DFT results

## oxygen vacancy (V_O) close to the interface between amorphous Al2O3 and amorphous SiO2, 0.5 Å into the amorphous Al2O3 from interface 2, at a site bonded to 3 Al
TASK results
remark: one site in one model; includes a wider rearrangement of the stack; not converged with the cell's size; a lower structure may be missing; the same calculation in HSE06 missed its lab check
transition level above valence band of amorphous Al2O3 (+2/0): 3.11 eV